rVV10 predicts that ZrTiS2Se2 (Cm) (remark: doubtful: the cell and its end members may not have kept one structure) has a mixing energy relative to ZrSSe and TiSSe in the P63mc structure of 19.76 meV atom⁻¹.